Calculations on Ga5PAsSb3 in R3m ((10-10) in-plane biaxial strain of +1.6%) with BEEF-vdW yield an E_strain of 3.926 meV per atom and a direction-averaged in-plane stress σip (positive for tension) of 1.488 GPa.

With DFT (r2SCAN), we obtain for Y2ScInN4 in P4mm (+2% biaxial strain in the (001) plane, other dimensions held) an E_strain of 12.33 meV per atom and a direction-averaged in-plane stress σip (positive for tension) of 7.254 GPa.

With MACE-MPA-0 (machine-learned potential), we obtain for CaCo2Si2 in I4/mmm (ε_[110] = +1%, uniaxial) an E_strain of 0.767 meV per atom and an applied uniaxial stress (σ > 0 for tension) of 1.599 GPa.

With DFT (r2SCAN), we obtain for BeCdZn2S4 in R3m (+3% biaxial strain parallel to (0001), zero out-of-plane strain) an E_strain of 17.16 meV per atom and a direction-averaged in-plane stress σip (positive for tension) of 4.387 GPa.

Calculations on In3Al2P3As2 in Imm2 (+2% biaxial strain parallel to (001), zero out-of-plane strain) with GFN1-xTB (tight binding) yield an E_strain of 8.322 meV per atom and a direction-averaged in-plane stress σip (positive for tension) of 2.586 GPa.

With PET-OMat-S (machine-learned potential), we obtain for L12 MnNi3 (ε_[110] = -2%, uniaxial) an E_strain of 3.727 meV per atom and an applied uniaxial stress (σ > 0 for tension) of -5.487 GPa.

Calculations on GaAl3AsSb3 in P3m1 (ε_[0001] = +2.4%, uniaxial) with PBEsol+D3(BJ) yield an E_strain of 5.275 meV per atom and an applied uniaxial stress (σ > 0 for tension) of 2.626 GPa.

With DFT (PBEsol), we obtain for Na2CaGeCl6 in R3 ((0001) in-plane biaxial strain of -1.5%) an E_strain of 1.314 meV per atom and a direction-averaged in-plane stress σip (positive for tension) of -0.556 GPa.

With DFT (PBEsol), we obtain for BeZnTe2 in Pmn21 (ε_[001] = -1.2%, uniaxial) an E_strain of 0.635 meV per atom and an applied uniaxial stress (σ > 0 for tension) of -0.675 GPa.

Calculations on rhombohedral graphite (carbon) in R-3m ((0001) in-plane biaxial strain of -2.4%) with rev-vdW-DF2 yield an E_strain of 42.37 meV per atom and a direction-averaged in-plane stress σip (positive for tension) of -33.68 GPa.

With PET-MAD-S 1.6 (machine-learned potential), we obtain for Ga2At3 in I41/amd (+1.5% biaxial strain in the (110) plane) an E_strain of 1.261 meV per atom and a direction-averaged in-plane stress σip (positive for tension) of 0.353 GPa.

With DFT (r2SCAN), we obtain for Mg2ZnO3 in I4/mmm (+2.4% uniaxial strain along [110]) an E_strain of 3.405 meV per atom and an applied uniaxial stress (σ > 0 for tension) of 4.757 GPa.